Computed values

[rev-vdW-DF2] bare Cu(100) surface, ordered monolayer of the carboxylic acid C9H18O2 (R-COOH → RCOO* + ½ H2, R = octyl), molecules packed at 5.26 per nm², 2 to a cell (remark: this kind of calculation missed its lab check; such tilts were far too large): average chain tilt angle with respect to the surface normal = 31.5 °
[rev-vdW-DF2] clean monoclinic HfO2(-111), ordered monolayer of the carboxylic acid C13H23F3O2 (R-COOH → RCOO* + H*, R = 12,12,12-trifluorododecyl, H* on a surface anion), molecules packed at 4.58 per nm², 2 to a cell (remark: this kind of calculation missed its lab check; such tilts were far too large): average chain tilt angle with respect to the surface normal = 39.5 °